{"compound": "InGaZnO4 (amorphous, low density, 5.24 g/cm³)", "system": "Zn atom (bonded to 4 O; 2.72 Å from the defect) at an O vacancy holding one H (charge -1; as H on metal; the missing O was bonded to 1 In, 1 Ga and 1 Zn; nearest metals Ga at 1.8 Å, Zn at 2.1 Å, In at 2.3 Å, Zn at 2.9 Å and Zn at 3.2 Å)", "method": "HSE06 on r2SCAN geometries", "remark": "such values missed their lab check; a learned potential made the glass; it may ionize in a larger cell; metals trap two of the electrons, and in HSE06 such forms are almost never as stable as charge +1; the sign means little, as η is near 1", "quadrupole coupling C_Q of ⁶⁷Zn [MHz]": -14.2}